Calculated properties

compound; symmetry; theory; nearest neighbours (P–O) [Å]; nearest neighbours (V–O) [Å]; nearest neighbours (Sr–O) [Å]
Sr2VO(PO4)2; No. 9; r²SCAN+U; 1.52; 1.66; 2.50